DFT results

## Y2CoIrSi4 [Amm2]
DFT-r2SCAN results
V/N: 17.0 A^3/atom